| Formula | Symmetry | Case | Method | Remark | Result |
|---|---|---|---|---|---|
| rhombohedral Ca4In3 | R-3 | (10-10) surface, 8.3 Å film | r2SCAN | - | density of states within about 0.2 eV of the Fermi level 0.606 states/eV per atom |
| Zr2TaS6 | C2/m | sheet, 2 layers | TM | - | density of states within about 0.2 eV of the Fermi level 0.350 states/eV per atom |
| hexagonal NiSn | P63/mmc | (11-20) surface, 13.7 Å film | r2SCAN-L | - | density of states within about 0.2 eV of the Fermi level 0.562 states/eV per atom |
| trigonal Nb3S4 | P-3m1 | - | vdW-DF | - | density of states within about 0.2 eV of the Fermi level 0.340 states/eV per atom |
| Mn3Sb2 | R-3m | - | PBEsol | - | density of states within about 0.2 eV of the Fermi level 0.589 states/eV per atom; spin polarisation near the Fermi level -25.01 %; shear modulus (Hill average) 67.55 GPa; Young's modulus (Hill average) 172.4 GPa; elastic constant C11 263.4 GPa; elastic constant C12 103.8 GPa |
| orthorhombic WPd2 | Immm | (100) surface, 4.1 Å film | r2SCAN+SOC | doubtful | density of states within about 0.2 eV of the Fermi level 1.090 states/eV per atom |
| Na6MgSn2 | C2/m | (001) surface, 9.2 Å film | LDA | - | density of states within about 0.2 eV of the Fermi level 0.140 states/eV per atom |
| MgYNiCu | F-43m | - | HSE06 | - | density of states within about 0.2 eV of the Fermi level 0.563 states/eV per atom; mean Fermi velocity 6.475 10⁵ m/s |